First-principles data

| Compound | Case | Theory | Remark | log stability constant (log₁₀ K) at 25 °C |
|---|---|---|---|---|
| the aqueous equilibrium [Ga(H2PO4)(H2O)5]²⁺ + H2PO4⁻ ⇌ [Ga(H2PO4)2(H2O)4]⁺ + H2O | ligand, in any protonation state: phosphate | PBE0-D3(BJ)/SMD//B3LYP-D4 with no outer waters | the same calculation in ωB97M-V/SMD missed its lab check; the method's mean absolute error on like measurements is 8.8 log units | 10.8 |
| formation of [Ga(C4H4O4)(H2O)5]⁺ and H2O from [Ga(H2O)6]³⁺ and C4H4O4²⁻ in aqueous solution | ligand, in any protonation state: succinate | LC-ωPBE-D3(BJ)/SMD//B3LYP-D4 with no outer waters | the same calculation in ωB97M-V/SMD missed its lab check; the method's mean absolute error on like measurements is 8.8 log units | 22.0 |
| reaction [Y(H2O)8]³⁺ + H3SiO4⁻ ⇌ [Y(H3SiO4)(H2O)7]²⁺ + H2O in aqueous solution | ligand, in any protonation state: silicate | r2SCAN-D4/SMD//B3LYP-D4 with no outer waters | the same calculation in ωB97M-V/SMD missed its lab check; the method's mean absolute error on like measurements is 8.8 log units | 12.7 |
| aqueous equilibrium [Fe(CN)3(H2O)3]⁻ + CN⁻ ⇌ [Fe(CN)4(H2O)2]²⁻ + H2O | ligand, in any protonation state: cyanide | r2SCAN-D4/SMD//B3LYP-D4 with no outer waters | the same calculation in ωB97M-V/SMD missed its lab check; the method's mean absolute error on like measurements is 8.8 log units; a species may have a lower form | 21.7 |